Computed values

* Na interstitial at the graded Si(001)/SiO$_{2}$ interface, 1.69·10¹⁴ at./cm²: DFT (r2SCAN) (remark: includes band bending; a lone dopant may differ; an idealized interface; this method failed its lab check) potential step from the dopant (rise of SiO2's bands against Si's) -1.99 eV
* gallium occupying the germanium site at the interface of GeO$_{2}$ grown on (001)-oriented germanium, 0.78·10¹⁴ at./cm²: DFT (r2SCAN) (remark: includes band bending; an idealized interface; this method failed its lab check) potential step from the dopant (rise of GeO2's bands against Ge's) 0.38 eV
* Cu as an interstitial at the interface of SiO2 on Si0.75Ge0.25(001), 1.66×10¹⁴ per cm²: DFT (r2SCAN) (remark: a nearly equal site gives another shift; includes band bending; an idealized interface; this method failed its lab check) potential step from the dopant (rise of SiO2's bands against Si0.75Ge0.25's) -0.37 eV
* interfacial In_Si in the graded model of SiO$_{2}$ on Si(110), 1.59·10¹⁴ at./cm²: hybrid DFT (HSE06) (remark: includes band bending; an idealized interface; this method failed its lab check) potential step from the dopant (rise of SiO2's bands against Si's) 0.13 eV
* interstitial H at the SiO$_{2}$/Si(110) interface, abrupt model, 0.8·10¹⁴ at./cm²: DFT (r2SCAN) (remark: another sort of site lies lower; a nearly equal site gives another shift; includes band bending; an idealized interface; this method failed its lab check) potential step from the dopant (rise of SiO2's bands against Si's) -0.17 eV
* interstitial Cl at the SiO$_{2}$/Si(111) interface, abrupt model, 0.49·10¹⁴ at./cm²: DFT (r2SCAN) (remark: another sort of site lies lower; includes band bending; an idealized interface; this method failed its lab check) potential step from the dopant (rise of SiO2's bands against Si's) 0.18 eV
* SiO$_{2}$/Si(001):As_Si, interface site, abrupt model, 1.69·10¹⁴ at./cm²: hybrid DFT (HSE06) (remark: includes band bending; an idealized interface; this method failed its lab check) potential step from the dopant (rise of SiO2's bands against Si's) -0.80 eV
* SiO$_{2}$/Si(110):La_Si, interface site, abrupt model, 0.8·10¹⁴ at./cm²: DFT (r2SCAN) (remark: includes band bending; an idealized interface; this method failed its lab check) potential step from the dopant (rise of SiO2's bands against Si's) -0.40 eV
* As in place of Ge or Si at the interface of SiO2 on Si0.5Ge0.5(001), 1.62×10¹⁴ per cm²: DFT (r2SCAN) (remark: includes band bending; an idealized interface; this method failed its lab check) potential step from the dopant (rise of SiO2's bands against Si0.5Ge0.5's) -0.63 eV
* SiO$_{2}$/Si(111):Sb_Si, interface site, abrupt model, 1.95·10¹⁴ at./cm²: hybrid DFT (HSE06) (remark: a nearly equal site gives another shift; includes band bending; an idealized interface; this method failed its lab check) potential step from the dopant (rise of SiO2's bands against Si's) -0.58 eV
* K as an interstitial at the interface of SiO2 on Si(001), graded model, 1.69×10¹⁴ per cm²: DFT (r2SCAN) (remark: includes band bending; a lone dopant may differ; an idealized interface; this method failed its lab check) potential step from the dopant (rise of SiO2's bands against Si's) -2.57 eV
* lanthanum substitutional impurity on the silicon site at the interface between SiO$_{2}$ and 4H-SiC(0001), 1.74·10¹⁴ at./cm²: hybrid DFT (HSE06) (remark: includes band bending; an idealized interface; this method failed its lab check) potential step from the dopant (rise of SiO2's bands against SiC's) -1.17 eV
* chlorine interstitial at the interface between SiO$_{2}$ and the Si$_{0.75}$Ge$_{0.25}$(001) substrate, 1.66·10¹⁴ at./cm²: DFT (r2SCAN) (remark: another sort of site lies lower; a nearly equal site gives another shift; includes band bending; a lone dopant may differ; an idealized interface; this method failed its lab check) potential step from the dopant (rise of SiO2's bands against Si0.75Ge0.25's) 0.32 eV
* substitutional Sb on the Ge or Si site at the SiO$_{2}$/Si$_{0.5}$Ge$_{0.5}$(001) heterointerface, 0.81·10¹⁴ at./cm²: DFT (r2SCAN) (remark: a nearly equal site gives another shift; includes band bending; an idealized interface; this method failed its lab check) potential step from the dopant (rise of SiO2's bands against Si0.5Ge0.5's) -0.35 eV
* interfacial Ga_Si in the graded model of SiO$_{2}$ on Si(001), 1.69·10¹⁴ at./cm²: DFT (r2SCAN) (remark: includes band bending; an idealized interface; this method failed its lab check) potential step from the dopant (rise of SiO2's bands against Si's) 0.44 eV
* aluminum impurity on the Si site at a rough Si(001)/SiO$_{2}$ interface, 0.42·10¹⁴ at./cm²: DFT (r2SCAN) (remark: a nearly equal site gives another shift; includes band bending; an idealized interface; this method failed its lab check) potential step from the dopant (rise of SiO2's bands against Si's) 0.24 eV
* interfacial F_i in GeO$_{2}$/Ge(001), 1.55·10¹⁴ at./cm²: DFT (r2SCAN) (remark: a nearly equal site gives another shift; includes band bending; a lone dopant may differ; an idealized interface; this method failed its lab check) potential step from the dopant (rise of GeO2's bands against Ge's) 0.55 eV
* substitutional La on the Ge or Si site at the SiO$_{2}$/Si$_{0.5}$Ge$_{0.5}$(001) heterointerface, 0.81·10¹⁴ at./cm²: DFT (r2SCAN) (remark: includes band bending; an idealized interface; this method failed its lab check) potential step from the dopant (rise of SiO2's bands against Si0.5Ge0.5's) -0.38 eV
* boron occupying the germanium site at the interface of GeO$_{2}$ grown on (111)-oriented germanium, 1.79·10¹⁴ at./cm²: hybrid DFT (HSE06) (remark: includes band bending; an idealized interface; this method failed its lab check) potential step from the dopant (rise of GeO2's bands against Ge's) 0.25 eV
* hafnium substitutional impurity on the silicon site at the interface between SiO$_{2}$ and 4H-SiC(0001), 0.58·10¹⁴ at./cm²: DFT (r2SCAN) (remark: a nearly equal site gives another shift; includes band bending; an idealized interface; this method failed its lab check) potential step from the dopant (rise of SiO2's bands against SiC's) 0.07 eV
* arsenic substitutional impurity on the silicon site at the interface between SiO$_{2}$ and 4H-SiC(0001), 1.74·10¹⁴ at./cm²: DFT (r2SCAN) (remark: includes band bending; an idealized interface; this method failed its lab check) potential step from the dopant (rise of SiO2's bands against SiC's) -0.77 eV
* substitutional As on the Ge or Si site at the SiO$_{2}$/Si$_{0.75}$Ge$_{0.25}$(001) heterointerface, 1.66·10¹⁴ at./cm²: DFT (r2SCAN) (remark: a nearly equal site gives another shift; includes band bending; an idealized interface; this method failed its lab check) potential step from the dopant (rise of SiO2's bands against Si0.75Ge0.25's) -0.84 eV
* interstitial Fe at the SiO$_{2}$/4H-SiC(0001) interface, 1.74·10¹⁴ at./cm²: DFT (r2SCAN) (remark: includes band bending; an idealized interface; this method failed its lab check) potential step from the dopant (rise of SiO2's bands against SiC's) -0.47 eV
* interfacial B_Si in the graded model of SiO$_{2}$ on Si(001), 1.69·10¹⁴ at./cm²: hybrid DFT (HSE06) (remark: a nearly equal site gives another shift; includes band bending; an idealized interface; this method failed its lab check) potential step from the dopant (rise of SiO2's bands against Si's) 0.61 eV
* substitutional B on the Ge or Si site at the SiO$_{2}$/Si$_{0.75}$Ge$_{0.25}$(001) heterointerface, 0.83·10¹⁴ at./cm²: DFT (r2SCAN) (remark: includes band bending; an idealized interface; this method failed its lab check) potential step from the dopant (rise of SiO2's bands against Si0.75Ge0.25's) 0.34 eV
* substitutional P on the Ge or Si site at the SiO$_{2}$/Si$_{0.5}$Ge$_{0.5}$(001) heterointerface, 0.81·10¹⁴ at./cm²: DFT (r2SCAN) (remark: includes band bending; an idealized interface; this method failed its lab check) potential step from the dopant (rise of SiO2's bands against Si0.5Ge0.5's) -0.40 eV